DFT (r2SCAN) run on tetragonal SrAuCuSi₂ [No. 119] finished: mean atomic volume = 18.6 Å³ per atom
DFT (r2SCAN) run on orthorhombic MgNiSn₂ [No. 65], (100) face, thickness t = 9.2 Å finished: E_vac − EF = 4.20 eV
SevenNet-l3i5+D3(BJ) (machine-learned potential) run on rhombohedral Ag₃AuSe₂ [No. 155], Pb substitutional on Ag (Pb_Ag), 1/12 substitution finished: substitution energy E_sub = -0.23 eV
optB88-vdW run on tetragonal BaZrIr [No. 129], (100) face, thickness t = 7.0 Å (remark: doubtful: it includes the strain energy of another functional's geometry) finished: surface energy = 1.16 J m⁻²
DFT (r2SCAN) run on monoclinic LaAuO₃ [No. 11], neutral La on the Au site (La_Au), supercell of 30 atoms finished: theoretical largest Eg near the Fermi energy = 2.183 eV, theoretical E_gap (HOMO-LUMO) = 2.183 eV
DFT (r2SCAN) run on orthorhombic RbKCdSi [No. 38] finished: directional harmonic mean hole mass ⟨1/mh*⟩⁻¹ = 0.975 m_0, polycrystalline shear modulus in the Voigt-Reuss-Hill approximation = 8.59 GPa, modulus of elasticity (Hill average) = 22.08 GPa, Hill-averaged Poisson ratio = 0.285, longitudinal wave speed cL in a polycrystal = 3.017 km/s, shear sound speed (polycrystalline) = 1.653 km/s
EAM (force field) run on orthorhombic Ti₅Pt [No. 65] finished: mean atomic volume = 17.3 Å³ per atom
PET-OMat-S (machine-learned potential) run on χ-WCo₃, Zn substitutional on Co (Zn_Co), 1/18 substitution finished: substitution energy E_sub = 0.90 eV